Crystal; System; Method; Remark; d_min(H–Rh), adsorbate H to surface Rh [Å]
H* on Rh(211) with 5.6 pre-adsorbed C* per nm²; A = 1.07 nm²; rev-vdW-DF2; the layer rearranges into a lower form than its reference; 1.81